ZnO(0001) (wurtzite, hydroxylated, 5.6 bridging OH/nm²), surface Zn atom (bonded to 3 O, and to Cl of the adsorbate; 1.3 Å below the adsorbate-free surface's top heavy atom) beside reacted AlMe2Cl (split into C2H6Al (on O) and Cl (on Zn)), θ = 0.92 nm⁻² | r2SCAN+rVV10 (remark: the slab has an unscreened polarization field; other products may be lower) | distance from Zn to its nearest bonded O neighbour: 1.94 Å | max. Zn-O bond distance: 1.98 Å | bond length between surface Zn and adsorbate Cl: 2.37 Å
clean surface of InGaZnO₄ in the amorphous phase, surface Zn atom (bonded to 3 O, and to N of the adsorbate; 1.6 Å below the adsorbate-free surface's top heavy atom) beside reacted SiH(NMe2)3 (split into C6H18N3Si (on O and Zn) and H (on Ga)), θ = 0.86 nm⁻² | r2SCAN+rVV10 (remark: one small patch, and a learned potential made the glass; other products may be lower) | distance from Zn to its nearest bonded O neighbour: 1.92 Å | max. Zn-O bond distance: 2.06 Å | bond length between surface Zn and adsorbate N: 2.10 Å